| Crystal | Symmetry | Case | lab value | Method | Remark | Result |
|---|---|---|---|---|---|---|
| RhPd3 | Cmmm | - | - | DFT-LDA | - | density of states within about 0.2 eV of the Fermi energy 1.859 states/eV per atom; avg. Fermi velocity vF 2.695 10⁵ m/s |
| cubic Cu3 S4 Zr1 | P-43m | - | - | rev-vdW-DF2 | - | density of states within about 0.2 eV of the Fermi energy 1.039 states/eV per atom |
| trigonal Cu1 In2 Ni2 | P-3m1 | - | - | GGA-PBEsol | - | density of states within about 0.2 eV of the Fermi energy 0.577 states/eV per atom |
| hexagonal Hf4 Mg1 N2 S1 | P-6m2 | - | - | r²SCAN | - | density of states within about 0.2 eV of the Fermi energy 0.362 states/eV per atom |
| monoclinic Al1 Ni3 Pd2 | C2/m | - | - | r²SCAN | - | density of states within about 0.2 eV of the Fermi energy 1.053 states/eV per atom |
| In3B2Sb3P2 | C2/m | - | - | r²SCAN | doubtful | density of states within about 0.2 eV of the Fermi energy 0.425 states/eV per atom |
| tetragonal Co1 Fe1 Ni2 | I-4m2 | - | - | HSE | - | density of states within about 0.2 eV of the Fermi energy 0.313 states/eV per atom; spin polarization P close to the Fermi level -35.30 %; largest local magnetic moment (spin contribution) 3.288 Bohr magnetons |
| tetragonal Co1 Cu1 Ta2 | I4/mmm | - | - | HSE12 | - | density of states within about 0.2 eV of the Fermi energy 0.559 states/eV per atom |
| tetragonal La1 Mg3 Zr2 | P4/mmm | - | - | vdW-DF-cx | doubtful | density of states within about 0.2 eV of the Fermi energy 1.132 states/eV per atom |
| cubic V3Si | - | uniaxial strain ∥ [110]: -0.5% | - | GGA-PBEsol | - | density of states within about 0.2 eV of the Fermi energy 1.506 states/eV per atom; strain energy per atom -0.045 meV per atom; uniaxial tensile stress (negative in compression) -0.466 GPa |
| VPd5 | Cmmm | - | - | SOGGA | - | density of states within about 0.2 eV of the Fermi energy 1.030 states/eV per atom; spin polarization P close to the Fermi level 21.62 %; largest local magnetic moment (spin contribution) 0.460 Bohr magnetons |
| tetragonal Ca1 Fe4 La1 Si4 | P4/mmm | with the lattice vectors of CaLaFe4Ge4 | - | r²SCAN | - | density of states within about 0.2 eV of the Fermi energy 0.865 states/eV per atom; Hill shear modulus 48.65 GPa; Young's modulus (Voigt–Reuss–Hill average) 110.2 GPa; elastic stiffness c11 160.5 GPa; elastic stiffness c12 20.02 GPa; elastic stiffness c13 21.01 GPa |
| Co2Al2Sn | P-3m1 | on the lattice of Co2Al2Ge | - | r2SCAN-L | - | density of states within about 0.2 eV of the Fermi energy 0.571 states/eV per atom |
| tetragonal Cu2 Fe1 Ga3 | P4/mmm | - | - | GGA-PBEsol | - | density of states within about 0.2 eV of the Fermi energy 0.262 states/eV per atom; Hill shear modulus 52.84 GPa; Young's modulus (Voigt–Reuss–Hill average) 141.0 GPa; elastic stiffness c11 194.4 GPa; elastic stiffness c12 120.7 GPa; elastic stiffness c13 116.3 GPa |
| Ni | - | uniaxial strain ∥ [111]: -0.75% | unstrained Ni (fcc, Fm-3m): ordered moment = 0.6 μB (for Ni, 0 K, neutron diffraction) | r²SCAN | - | density of states within about 0.2 eV of the Fermi energy 1.301 states/eV per atom; avg. Fermi velocity vF 3.371 10⁵ m/s; spin polarization P close to the Fermi level -78.17 %; largest local magnetic moment (spin contribution) 0.736 Bohr magnetons; strain energy per atom 0.735 meV per atom; uniaxial tensile stress (negative in compression) -2.715 GPa |
| cubic In1 Pt7 | Fm-3m | with the lattice vectors of Hg7In | - | rVV10 | - | density of states within about 0.2 eV of the Fermi energy 2.537 states/eV per atom |
| cubic perovskite BaRuO3 | - | - | - | MS-B86bl | - | density of states within about 0.2 eV of the Fermi energy 0.319 states/eV per atom; spin polarization P close to the Fermi level -41.31 %; largest local magnetic moment (spin contribution) 1.368 Bohr magnetons |
| cubic Ba2 C6 Ir1 | Fm-3m | - | - | SCAN | - | density of states within about 0.2 eV of the Fermi energy 0.931 states/eV per atom |
| trigonal Hg2 Mg3 Pd4 | P-3m1 | - | - | HSE | - | density of states within about 0.2 eV of the Fermi energy 0.291 states/eV per atom |
| hexagonal close-packed Al | - | uniaxial strain ∥ [0001]: -0.8% | - | DFT-LDA | - | density of states within about 0.2 eV of the Fermi energy 0.417 states/eV per atom; avg. Fermi velocity vF 14.64 10⁵ m/s |
| Nb3Se2 | I4/mmm | - | - | SCAN | - | density of states within about 0.2 eV of the Fermi energy 0.388 states/eV per atom |
| tetragonal Pt5 Sb1 Sc1 | P4/mmm | - | - | rMS-RPBEl | - | density of states within about 0.2 eV of the Fermi energy 0.169 states/eV per atom |
| rhombohedral Hf3 Mo1 N3 | R3m | at 3 GPa | - | v2-sregTM | - | density of states within about 0.2 eV of the Fermi energy 0.708 states/eV per atom |
| tetragonal N4 Ta1 Zr4 | I4/m | +3% biaxial strain parallel to (001), zero out-of-plane strain | - | r²SCAN | - | density of states within about 0.2 eV of the Fermi energy 0.332 states/eV per atom; strain energy per atom 41.90 meV per atom; direction-averaged in-plane stress σip (positive for tension) 16.06 GPa |
| orthorhombic Mo3 Nb2 Ti1 | Cmmm | under biaxial strain of -0.75% in the (010) plane | - | r²SCAN | - | density of states within about 0.2 eV of the Fermi energy 1.009 states/eV per atom; strain energy per atom 1.026 meV per atom; direction-averaged in-plane stress σip (positive for tension) -1.447 GPa |
| trigonal B1 In3 N2 P2 | P3m1 | at 3 GPa | - | AM05 | - | density of states within about 0.2 eV of the Fermi energy 0.101 states/eV per atom |
| CoPtNi3Al3 | Amm2 | +1% biaxial strain in the (010) plane | - | GGA-PBEsol | - | density of states within about 0.2 eV of the Fermi energy 0.640 states/eV per atom; strain energy per atom 2.662 meV per atom; direction-averaged in-plane stress σip (positive for tension) 3.513 GPa |
| tetragonal In1 Pd7 | I4/mmm | uniaxial strain ∥ [001]: -3% | - | WC | - | density of states within about 0.2 eV of the Fermi energy 1.279 states/eV per atom |
| beta′-AgZn | Pm-3m | - | - | LDA+SOC | - | density of states within about 0.2 eV of the Fermi energy 0.242 states/eV per atom; avg. Fermi velocity vF 14.63 10⁵ m/s |
| monoclinic Ag1 Bi2 Pb1 Te4 | P2/m | at 2 GPa | - | r²SCAN | - | density of states within about 0.2 eV of the Fermi energy 0.448 states/eV per atom |
| RhAu5 | C2/m | - | - | BLYP | - | density of states within about 0.2 eV of the Fermi energy 0.651 states/eV per atom |
| BaAgAl2 | R-3m | on the lattice of BaAgZn2 | - | GGA-PBEsol | - | density of states within about 0.2 eV of the Fermi energy 0.835 states/eV per atom; avg. Fermi velocity vF 3.607 10⁵ m/s |